tetragonal HfO2, uniaxially strained by +1.5% along [001]; LDA; ΔE vs. the undeformed cell: 2.493 meV per atom; uniaxial stress (tension positive): 4.794 GPa
KO3Ta in Pm-3m, No. 221, uniaxially strained by +1% along [110]; LDA; ΔE vs. the undeformed cell: 1.182 meV per atom; uniaxial stress (tension positive): 3.047 GPa
NTi, +1.5% (001) biaxial strain; PET-MAD-S 1.6 (machine-learned potential); ΔE vs. the undeformed cell: 7.721 meV per atom; mean in-plane stress (negative in compression): 8.330 GPa
Mo3SSe4Te in Cm, No. 8, -3.6% (100) biaxial strain; r2SCAN+D3(BJ) (remark: doubtful: two programs disagree under rVV10); ΔE vs. the undeformed cell: 22.87 meV per atom
α′-Ag3In in Pm-3m, No. 221, uniaxially strained by +1% along [111]; WC (remark: doubtful: the k-mesh, or the interpolation on it, may be too coarse); ΔE vs. the undeformed cell: 0.180 meV per atom; uniaxial stress (tension positive): 0.649 GPa
LiAgGa2S4 in I-42m, +2.4% biaxial strain in the (001) plane, other dimensions held; PBEsol; ΔE vs. the undeformed cell: 8.982 meV per atom; mean in-plane stress (negative in compression): 2.925 GPa
tellurantimony (Sb2Te3), sheared by +3.6% between the [1-100] and [11-20] axes; HSE06+D3(BJ); ΔE vs. the undeformed cell: 4.909 meV per atom; σ_shear: 1.237 GPa
Si2Sn in I41/amd, No. 141, -1.5% (001) biaxial strain; PET-OMat-S (machine-learned potential); ΔE vs. the undeformed cell: 3.924 meV per atom; mean in-plane stress (negative in compression): -1.697 GPa
MgHgO2 in R-3m, +2% uniaxial strain along [1-100], other dimensions held; SCAN+rVV10; ΔE vs. the undeformed cell: 2.175 meV per atom; uniaxial stress (tension positive): 3.032 GPa
TiAuIn in F-43m, +2% biaxial strain in the (001) plane; r²SCAN; ΔE vs. the undeformed cell: 7.309 meV per atom; mean in-plane stress (negative in compression): 2.880 GPa
TlSe-type InGaTe2 in I4/mcm, +2% biaxial strain in the (110) plane; r²SCAN; ΔE vs. the undeformed cell: 4.188 meV per atom; mean in-plane stress (negative in compression): 1.052 GPa
ordered In0.6Ga0.4P0.8Sb0.2 in Cm, No. 8, sheared by +1.5% between the [100] and [010] axes; MACE-MPA-0 (machine-learned potential); ΔE vs. the undeformed cell: 0.432 meV per atom; σ_shear: 0.356 GPa